Computed values

Within r2SCAN+rVV10, Cu2ZnGeTe3S [Cm] is found to have a shear modulus of 28 GPa and a Young's modulus of 74 GPa.
Within Boltzmann equation in r2SCAN, hexagonal gallium mononitride is found to have a share of the lattice thermal conductivity that is tunnelling between modes at 300 K by the Boltzmann equation in r2SCAN of 0.02 %, a ratio of the best direction's lattice thermal conductivity to the worst's at 300 K by the Boltzmann equation in r2SCAN of 1.01, a lattice thermal conductivity in r2SCAN at 300 K in the worst direction of 229.96 W/(m K), a mean width of the phonons, as a share of their frequency, at 300 K by the Boltzmann equation in r2SCAN of 0.17 % and a mean lattice thermal conductivity at 300 K by the Boltzmann equation in r2SCAN of 230.54 W/(m K). Measurements on it find a thermal conductivity of 230 W/(m K) (wurtzite, 298 K).
Within r²SCAN, the (111) facet of Sc₃BO₆ [Cmc2₁] is found to have a surface energy of 1.20 J/m².
YCrTeO₆ [P3̄1c] was studied in Boltzmann equation in the hybrid HSE06 (remark: without scattering by spins), where its ratio of the best direction's lattice thermal conductivity to the worst's at 300 K by the Boltzmann equation in HSE06 equals 1.54, its lattice thermal conductivity in its worst direction at 300 K by the Boltzmann equation in HSE06 equals 9.49 W/(m K) and its mean lattice thermal conductivity in HSE06 at 300 K equals 12.88 W/(m K).
The (112̄0) facet of BaTaS₃ [P6₃/mmc] was studied in r²SCAN, where its surface energy equals 0.36 J/m².
Within r2SCAN+rVV10, Ni₇InAs₂ [I4/mmm] is found to have a density of 8.76 g/cm³, an energy above competing phases of 29 meV/atom, a cohesive energy of 4.49 eV/atom and a states at Fermi level of 0.52 per eV per atom.
Within HSE06 with independent particles, TiGeO4 [Cmmm] (wavelength: 589) is found to have an absorption coefficient at 589 nm on HSE06's bands of 0 per μm, an electronic permittivity by independent particles on HSE06's bands of 4.55 and a Abbe number on HSE06's bands of 24.9.
Tl₂Cu₃GaSe₄ [C222] was studied in r2SCAN+rVV10, where its calculated band gap equals 0.39 eV.